r²SCAN gives NiSi16N31 in R3 a formation energy of -0.48 eV/atom. GGA-PBEsol gives LaVGe3 in P6_3/mmc a density of 7.23 g/cm³, an energy above competing phases of -41 meV/atom and a states at Fermi level of 0.43 per eV per atom. r²SCAN+D4 gives GaGeTe in R-3m a volume of 28.2 Å³/atom. r²SCAN+U gives Ba8InCr7F40 in P1 a bulk modulus of 48 GPa.